{"formula": "a-InGaZnO4 (low density, 4.75 g/cc)", "case": "Zn atom (bonded to 3 O; 3.21 Å from the defect) at an O vacancy holding one H (charge -1; as H on metal; the missing O was bonded to 1 In and 2 Ga; nearest metals Ga at 1.6 Å, Ga at 1.8 Å, In at 2.3 Å, Zn at 3.2 Å and Zn at 3.2 Å)", "xc": "DFT (r2SCAN)", "remark": "such values missed their lab check; a learned potential made the glass; metals trap two of the electrons, and in HSE06 such forms are almost never as stable as charge +1", "zinc-67 quadrupolar coupling C_Q [MHz]": 51.0, "quadrupolar asymmetry parameter η_Q": 0.39}